| Crystal | Space group | Method | Result |
|---|---|---|---|
| monoclinic Hf2 S6 U1 | No. 12 | r²SCAN+rVV10 | DOS at the Fermi level (SOC included) 0.29 per eV per atom |
| orthorhombic C2 Hf1 Nb2 | No. 71 | DFT-r2SCAN | DOS at the Fermi level (SOC included) 0.27 per eV per atom; cohesive energy per atom with spin-orbit coupling (SOC) 7.54 eV per atom |
| orthorhombic Bi1 Ni1 Zr1 | No. 63 | r²SCAN+rVV10 | DOS at the Fermi level (SOC included) 0.53 per eV per atom |
| hexagonal Ni2 S6 Ta9 | No. 189 | DFT-r2SCAN | DOS at the Fermi level (SOC included) 0.34 per eV per atom; cohesive energy per atom with spin-orbit coupling (SOC) 6.39 eV per atom |
| D024 TiPt3 | - | DFT-r2SCAN | DOS at the Fermi level (SOC included) 0.24 per eV per atom; cohesive energy per atom with spin-orbit coupling (SOC) 5.92 eV per atom |
| V3Te | Pm-3n | DFT-r2SCAN | DOS at the Fermi level (SOC included) 0.62 per eV per atom |
| tetragonal tungsten silicide | No. 139 | DFT-r2SCAN | DOS at the Fermi level (SOC included) 0.06 per eV per atom; cohesive energy per atom with spin-orbit coupling (SOC) 5.92 eV per atom |
| cubic ReO3 | Pm-3m | DFT-r2SCAN | DOS at the Fermi level (SOC included) 0.21 per eV per atom |
| monoclinic Fe1 Sb1 Te1 | No. 14 | DFT-r2SCAN | DOS at the Fermi level (SOC included) 0.14 per eV per atom |
| PuI2 | P63mc | r²SCAN+rVV10 | DOS at the Fermi level (SOC included) 0.55 per eV per atom |
| monoclinic Nb1 Te4 W1 | No. 8 | r²SCAN+rVV10 | DOS at the Fermi level (SOC included) 0.38 per eV per atom |
| anti-ThCr2Si2-type Gd2BiO2 | - | DFT-r2SCAN | DOS at the Fermi level (SOC included) 0.14 per eV per atom |
| rhombohedral Ag1 Ir2 La4 | No. 166 | r²SCAN+rVV10 | DOS at the Fermi level (SOC included) 0.73 per eV per atom |
| triclinic Co1 Se6 Ta2 | No. 2 | r²SCAN+rVV10 | DOS at the Fermi level (SOC included) 0.18 per eV per atom |
| C14 HfAl2 | - | DFT-r2SCAN | DOS at the Fermi level (SOC included) 0.28 per eV per atom; cohesive energy per atom with spin-orbit coupling (SOC) 4.92 eV per atom |
| cubic B1 Li2 Pt3 | No. 212 | DFT-r2SCAN | DOS at the Fermi level (SOC included) 0.35 per eV per atom; cohesive energy per atom with spin-orbit coupling (SOC) 4.71 eV per atom |
| orthorhombic titanium tritelluride (TiTe3) | No. 63 | r²SCAN+rVV10 | DOS at the Fermi level (SOC included) 0.32 per eV per atom |
| hexagonal Cu1 La1 Pb1 | No. 194 | DFT-r2SCAN | DOS at the Fermi level (SOC included) 0.19 per eV per atom |
| Hf4ZrC4 | I4/m | DFT-r2SCAN | DOS at the Fermi level (SOC included) 0.21 per eV per atom; cohesive energy per atom with spin-orbit coupling (SOC) 7.67 eV per atom |
| trigonal Sn4 Te5 | No. 164 | r²SCAN+rVV10 | DOS at the Fermi level (SOC included) 0.41 per eV per atom |
| rhombohedral Co8 Cu1 Hf3 | No. 160 | DFT-r2SCAN | DOS at the Fermi level (SOC included) 0.95 per eV per atom; cohesive energy per atom with spin-orbit coupling (SOC) 5.12 eV per atom |
| TaRhTe2 | P21/c | r²SCAN+rVV10 | DOS at the Fermi level (SOC included) 0.17 per eV per atom |
| tetragonal Ba1 Ca3 Pt1 | No. 107 | r²SCAN+rVV10 | DOS at the Fermi level (SOC included) 0.41 per eV per atom |
| cubic Au1 H3 Ti3 | No. 223 | DFT-r2SCAN | DOS at the Fermi level (SOC included) 0.34 per eV per atom |